Simulation summary

- MgHfTa2O8 in C2, neutral Ta vacancy (site 1 of 2), 24-atom cell, from the pure elements: PET-OMat-S+D3(BJ) (machine-learned potential) formation energy 16.34 eV
- Hf2ZrCN2 in I4/mmm, Ti substituting for Zr, 1 in 5: MACE-MPA-0 (machine-learned potential) substitution energy 0.06 eV